DFT results

TASK on r2SCAN geometries run on GaN (P63mc) with Te on 6.25% of the N sites (2.7×10²¹ cm⁻³), periodic array of neutral dopants, at the undoped r2SCAN lattice, no spin-orbit coupling (remark: not checked against measurements; its carriers are neither clearly free nor bound; the valence band edge is ill-defined) finished: mean energy of the Te p level in the valence band (above the valence band edge) = -0.19 eV, bottom of the Te p level in the valence band (above the valence band edge) = -0.37 eV, top of the Te p level in the valence band (above the valence band edge) = 0.01 eV, filling of the Te p level in the valence band = 100 %, share on Te of the Te p level in the valence band = 31 %